Computed values

CsTlAs [C2/m]; r²SCAN+rVV10; mean Cs Bader volume: 40.6 Å3; mean Tl Bader volume: 36.8 Å3; mean As Bader volume: 34.3 Å3
C14H14CoN2O8 [P-1]; r²SCAN+rVV10; elastic stiffness C44: 14.1 GPa; elastic stiffness C55: 13.0 GPa; elastic stiffness C66: 11.7 GPa; elastic stiffness C14: -4.6 GPa; elastic stiffness C15: 8.0 GPa; elastic stiffness C16: -10.8 GPa